First-principles data

Pt5Sn2Bi4 [#166] by LDA → heat of formation -0.33 eV per atom
LuNbC2 [#166] by r2SCAN → B0 222 GPa